{"formula": "Hg6SeS5", "sg": "P1, No. 1", "xc": "r²SCAN", "remark": "doubtful: it includes the strain energy of another functional's geometry", "ΔE_mix vs. P3221 HgSe and P3221 HgS [meV/atom]": 2.572}